Task: estimate the r2SCAN+D3(BJ) result for tantalum tungsten sulfide (TaW$_{3}$S$_{8}$) (No. 25) (P = 8 GPa).
Answer: a-axis lattice constant 3.148 Å, b lattice parameter 11.50 Å, c lattice constant 5.458 Å, mass density 8.314 g/cm3, avg. NN distance r$_{NN}$ 2.390 Å and shortest S–neighbor distance in the first coordination shell 2.387 Å

Task: estimate the PBEsol result for In$_{6}$P$_{5}$As (No. 21) ((001) biaxial strain, ε = +1%).
Answer: a-axis lattice constant 5.969 Å, b lattice parameter 17.89 Å, c lattice constant 5.845 Å, mass density 4.887 g/cm3, avg. NN distance r$_{NN}$ 2.559 Å and shortest In–neighbor distance in the first coordination shell 2.553 Å

Q: What does PBE give for CoPtAl2 (P4/mmm) (+1% biaxial strain in the (001) plane)?
A: The a-axis lattice constant is 3.032 Å, the c lattice constant is 5.829 Å, the mass density is 9.543 g/cm3, the avg. NN distance r$_{NN}$ is 2.561 Å, the shortest Co–neighbor distance in the first coordination shell is 2.528 Å and the largest Co–ligand distance in the first coordination shell is 2.528 Å.

Task: estimate the r2SCAN result for zinc-blende BeSe (F-43m).
Answer: a-axis lattice constant 5.167 Å, mass density 4.236 g/cm3, avg. NN distance r$_{NN}$ 2.237 Å and smallest separation between any beryllium atom and another atom 2.237 Å
Measurements on it find a = 5.139 Å (sphalerite, 298 K) and a density of 4.315 g/cm³ (sphalerite).